Simulation summary

According to MS2, Ba2Pd4P2SbAs (I4mm) (remark: doubtful) has an electronic DOS in a window of about ±0.4 eV centered on the Fermi energy of 0.345 states/eV per atom.
According to PBE, CrSi2-type Ge2Nb has an electronic DOS in a window of about ±0.4 eV centered on the Fermi energy of 0.369 states/eV per atom, a Hill-averaged shear modulus GH of 107.1 GPa, a Hill-averaged Young's modulus of 257.2 GPa, a C11 of 269.8 GPa, a C12 of 68.55 GPa and a C13 of 63.42 GPa.
At the vdW-DF level, a F-on-O substitution (next to 1 Ir and 2 Ti) in IrO4Ti (Cmmm) (1 in 16) shows an electronic DOS in a window of about ±0.4 eV centered on the Fermi energy of 0.337 states/eV per atom.
At the PBEsol level, a Fe-on-vanadium substitution in F6KNaV (F-43m) (1 in 4) (remark: doubtful) shows an electronic DOS in a window of about ±0.4 eV centered on the Fermi energy of 0.318 states/eV per atom and a spin polarization P close to the Fermi level of 97.57 %.